[r2SCAN+rVV10] hydrogenated amorphous silicon carbide (a-SiC:H, 42 at.% H, Si₄₀C₄₄H₆₀ cell), reaction Si-C + HF → Si-F + H-C of one molecule with one Si-C bond, at one 1.91 Å bond picked for a low product, with the attacked Si bonded to 1 H and 3 C, and the leaving C to 1 H and 3 Si at angles of 101°, 103° and 131° to the bond (remark: not checked against measurements; the glass is a bond-switching model): pre-reactive complex energy relative to the separated reactants (free molecule and empty glass) = -0.32 eV